Calculated properties

According to DD-r2SCAN, silicon substituting for boron in h-BN (M_tot = 0 μ_B at q = +1, M_tot = 1 μ_B at q = 0) (remark: such values missed their lab check) has a relaxation energy in charge state +1, from the equilibrium geometry of charge state 0 of 1.92 eV.
At the ωB97M-V//ωB97X-D3(BJ) level, the gas-phase dissociative ionization e⁻ + GeH3(hmds) → GeH2(hmds)⁺ + H + 2 e⁻ (hmds: bis(trimethylsilyl)amido) (remark: not checked against measurements) shows a thermochemical threshold at 0 K of 9.67 eV.
According to r2SCAN on r2SCAN+rVV10 geometries, a free-standing (111) slab of nonpolar orthorhombic (Pbcn) ZrO2 with 5 cation layers (hkl in the 5.0 × 5.6 × 5.2 Å cell setting, 2 H2O/48 Å² adsorbed on each face) (remark: the same calculation in r2SCAN+rVV10 missed its lab check; the Pbcn crystal isn't quite a minimum; the bare film is only metastable; it may have no barrier to the lower form; only metastable) has a reaction energy per H2O taken up by the bare film (negative if exothermic) of -1.645 eV.
At the r2SCAN meta-GGA level, an In atom (bonded to 5 O and 1 H; to 5 O without the defect; 2.31 Å from the defect) at an O vacancy holding two H (charge 0; as two H on metals; the missing O was bonded to 2 In and 1 Ga; nearest metals In at 1.8 Å, In at 2.1 Å, Ga at 2.9 Å, In at 3.2 Å and In at 3.5 Å) in amorphous mixed oxide of indium, gallium and zinc in the atomic proportions 10:1:1 (remark: such values missed their lab check, which had only other elements; a learned potential made the glass) shows a quadrupole coupling constant C_Q of ¹¹⁵In of -188 MHz and a η (EFG) of 0.47.
At the RPBE//rev-vdW-DF2 level, the loss of one F atom from adsorbed PF2 to the Rh(100) surface, leaving PF* and F* (remark: not checked against measurements) shows a ΔE_rxn (species adsorbed separately) of -0.53 eV.
According to r2SCAN meta-GGA, fluorine-doped TiO2 in the anatase (I41/amd) structure (F on 1.56% of O sites, 9.1×10²⁰ F atoms per cm³) (neutral dopants in a periodic supercell, undoped r2SCAN lattice parameters, without SOC) (remark: the same calculation in HSE06 missed its lab check) has an optical effective mass for the same electron doping modeled by a rigid Fermi-level shift in the undoped host of 0.878 mₑ and an unscreened free-carrier plasma energy from rigid filling of the undoped host's conduction bands to the same electron concentration of 1.20 eV.
At the r2SCAN meta-GGA level, chlorine at an interstitial site in AlCu [No. 12] (displacing one copper atom from its site, cell setting with β = 125°) shows a ΔV_rel, 240-site supercell of 23.0 Å³, a minimum interatomic distance between the defect atom and Al of 2.24 Å and a Bader charge of the Cl defect atom of -1.13 e.
At the rev-vdW-DF2 level, SiH3SiHSiH3 adsorbed on Si-terminated PtSi(011) (axes b < a < c) precovered with 3.8 CH3 per nm² (periodic surface cell of 1.58 square nanometres) (remark: this method missed its lab check on clean surfaces) shows a ΔE_form (ref. SiH4(g) and H2(g)) of -1.07 eV and a change in E_ads with respect to the pristine surface (positive = less strongly bound) of 0.09 eV.
At the r2SCAN meta-GGA level, hafnium substituting for silicon paired with oxygen at an interstitial site in beta-Si3N4 (M_tot = 0 μ_B at q = 0, M_tot = 1 μ_B at q = -1) (remark: one charge is never the lowest (negative U); this method missed its lab check) shows an acceptor level (−/0) above E_v of 1.79 eV and an acceptor level (−/0) below E_c of 3.19 eV.
According to LAK on r2SCAN geometries, an O atom (bonded to 3 In; to 2 In and 1 Ga without the defect; 2.27 Å from the defect) at an O vacancy (charge 0; the missing O was bonded to 2 In and 2 Ga; nearest metals Ga at 1.7 Å, Ga at 1.8 Å, In at 2.0 Å, In at 2.4 Å and In at 3.5 Å) in amorphous mixed oxide of indium, gallium and zinc in the atomic proportions 3:2:1 (remark: such values missed their lab check; a learned potential made the glass; includes a lasting rearrangement of the glass) has a ¹⁷O C_Q of 5.13 MHz.
According to r2SCAN meta-GGA, erbium substituting for yttrium in Al3YN4 [No. 8] (atomically ordered alloy) has a d_min(Er–N), q = +1 of 2.10 Å and an Er off-site displacement, q = +1 of 0.09 Å.
According to r2SCAN meta-GGA, an O atom (bonded to 2 In and 1 Zn; to 2 In and 2 Zn without the defect; 3.19 Å from the defect) at an O vacancy (charge +2; the missing O was bonded to 2 In and 2 Zn; nearest metals Zn at 2.1 Å, In at 2.2 Å, In at 2.4 Å, Zn at 3.1 Å and In at 3.8 Å) in amorphous In-Ga-Zn oxide (In:Ga:Zn = 3:1:1) (remark: not checked against measurements; a learned potential made the glass; without the cell's charged background, about 0.2 eV higher per unit of positive charge; with the core hole its sign may differ) has an initial-state ΔBE(O 1s) vs. the O mean in the defect-free film of -0.50 eV and an O 1s binding energy shift without final-state effects, relative to the same atom in the absence of the defect of -0.74 eV.
At the PBEsol ΔSCF on r2SCAN+rVV10 geometries level, a surface Pd atom (bonded to H and 9 Pd; level with the adsorbate-free surface's top heavy atom; one of 6 alike) beside reacted trisilylamine (split into H6NSi3 (on Pd) and 3 × H (on Pd)) on clean Pd(111) (coverage = 0.95/nm2) (remark: its lab check passed, but had no case like this; other products may be lower) shows an E_B(Pd 3d5/2) (E_F = 0, calibrated to one experimental line) of 335.02 eV and a Pd 3d5/2 BE shift from the substrate signal of -0.07 eV.
At the LAK on r2SCAN geometries level, an O atom (of a hydroxyl; neighbours In at 2.23 Å (which has 6 O), In at 2.24 Å (5 O), In at 2.35 Å (6 O); H at 1.027 Å; 1.03 Å from the defect) at interstitial H (charge -1; as a hydroxyl; nearest metals In at 2.3 Å, In at 2.4 Å, In at 2.7 Å, In at 2.9 Å and In at 2.9 Å) in amorphous In-Ga oxide (In:Ga = 3:1) (remark: such values missed their lab check; a learned potential made the glass; metals trap two of the electrons, and in HSE06 such forms are almost never as stable as charge +1) shows a ¹⁷O C_Q of -3.46 MHz and a η (EFG) of 0.30.
At the HSE06 ΔSCF on r2SCAN+rVV10 geometries level, an O atom (in C4H13N2OSn; bonded to H and Sn) of the adsorbed product of the step O-Sn(NMe2)3* + H2O → O-Sn(NMe2)2(OH)* + HNMe2 (earlier: Sn(NMe2)4 binds at O-H and loses NMe2 as HNMe2) on hydroxylated bixbyite In2O3(111), with 3.4 bridging OH per nm² (coverage 0.56 per nm²) (remark: its lab check passed, but had no case like this; the product may have lower forms) shows an O 1s core ionization energy (relative to the vacuum level of the surface with no adsorbate, calibrated using one experimental peak) of 535.06 eV and an O 1s BE shift from the substrate signal of 1.23 eV.
At the r2SCAN+rVV10 level, t-phase HfO2 (P42/nmc) with 6.25% In (cation-site basis) and 1.56% compensating O vacancies (O-site basis) (on a (001) polar-phase template at 0% epitaxial strain, in its own energetically favored orientation, one Hf30In2O63 quasirandom configuration) (remark: this method missed its lab check; the tetragonal cell is distorted, and is tetragonal only on average) shows a ΔE relative to the polar Pca2_1 film of 53.7 meV per formula unit.
At the level of a mean-field microkinetic model on r2SCAN+rVV10//rev-vdW-DF2 (worse than guessing on published processes), thermal ALD of Mo2N on Mo/N-terminated β-Mo2N(001) from Mo(C6H6)2, then NH3, then H2 (doses: 10 Pa for 2 s then 100 Pa for 10 s then 100 Pa for 10 s, with 5 s purges) (remark: this model missed its lab check; the model lacks some of a nitride's states, so a lack of growth may be false; the model has no sink for the precursor's carbon, so any that stays limits growth; saturation is unsure, as dense layers rebuild the surface; no growth of Mo2N, with solid C favoured; that may be false, as this functional puts deposition too far uphill) shows a net number of Mo atoms deposited per unit area per cycle at 400 °C of 0.048 atoms/nm² and a net number of N atoms deposited per unit area per cycle at 400 °C of 0.048 atoms/nm².
At the r2SCAN on HSE06 geometries level, gold at a substitutional site paired with sulfur at a substitutional site in Si (charge 0, spin 1/2, about Cs symmetry, nucleus: Au with 3 Si at 2.35 to 2.38 Å and 1 S at 2.77 Å, part of the defect and with the most spin) shows a N↑ − N↓ in the atom's Voronoi cell of 0.194 electrons.
According to HSE06 hybrid DFT, Zn on Al's site next to Zn on Al's site in wurtzite AlN [P63mc] (charge -1, spin 1/2, about Cs symmetry, nucleus: N with 4 Al at 1.88 to 1.90 Å, 2.95 Å from the atom with the most spin, mean of 2 alike) has a ¹⁴N isotropic hyperfine coupling constant of 0.90 MHz, a ¹⁴N anisotropic hyperfine constant b (A∥ = a + 2b) of 1.13 MHz, a quadrupolar coupling constant C_Q for nitrogen-14 of 0.11 MHz, a quadrupole asymmetry parameter of 0.41, a N↑ − N↓ in the atom's Voronoi cell of 0.018 electrons and an integrated s spin density inside the atomic PAW sphere of 0.001 electrons.
According to DD-PBE0, O at an interstitial site in amorphous In-Ga oxide (In:Ga = 1:5 at. ratio) (at a site where it rests at charge 0 as a peroxide ion, with O bonded to Ga at 1.86 Å, Ga at 2.35 Å, and O bonded to Ga at 2.04 Å, Ga at 2.19 Å, In at 2.32 Å, Fermi level at the conduction band minimum, against ½O2) (remark: a learned potential made the glass; not checked against measurements, and a related check on crystals missed; one site in one model; includes a lasting rearrangement of the glass) has a ΔE_f (charge 0) of 0.85 eV and a ΔE_f (charge -2) of -2.91 eV.
At the r2SCAN on r2SCAN+rVV10 geometries level, intact adsorbed tBuCOOH on α-cristobalite SiO2(101) with 2.4 OSiMe3 and 2.4 OH per nm² (coverage 0.61 per nm²) (remark: one of several forms of this termination; at best metastable, as a reacted form is lower) shows a vacuum-level shift upon adsorption (vs. the adsorbate-free surface) of -0.15 eV.
At the HSE06 ΔSCF level, a Ga atom (bonded to 3 N at 2.05 to 2.08 Å and 1 Hf at 2.96 Å; 3.8 Å from the defect's centre; 0.6 Å into the GaN from the interface at the Ga face (0001) of GaN) at an O vacancy (charge 0; 2.5 Å into the amorphous HfO2 from the interface at the Ga face (0001) of GaN) in a stack of HfO2 on (0001) GaN (remark: atoms' shifts narrowly missed their lab check; one small model of the interface; atoms move off their sites) shows a Ga 2p chemical shift relative to the same atom in the absence of the defect of -1.16 eV.
According to r2SCAN+rVV10//rev-vdW-DF2, *HfF4 → *HfF3 + *F on the Hf/N-terminated HfN(100) facet (remark: the same calculation in rev-vdW-DF2 missed its lab check) has an activation barrier relative to the adsorbed reactant of 1.29 eV and an E_a,app (from the gas-phase reactant) of -2.70 eV.
At the harmonic transition-state theory on optB88-vdW//rev-vdW-DF2 level, the reaction SiH2I2* → SiHI2* + H* on Si-terminated Mo3Si(110) precovered with 3.7 PF3 per nm² (periodic surface cell of 1.35 square nanometres) (remark: the same calculation in rev-vdW-DF2 missed its lab check on clean surfaces' barriers; the layer rearranges into a higher form than its reference, and a lower one may exist; an adsorbed state may be short-lived; the saddle is mainly another motion than the bond's breaking) shows a log₁₀(k_−1/s⁻¹), reverse step, per site with θ = 1 for each reacting adsorbate, T = 300 °C of 8.5.